First-principles data

Li₂MgIr₃Ni₃Ga₃ [Imm2] / r²SCAN / average distance between Li and its 8 nearest neighbours 2.516 Å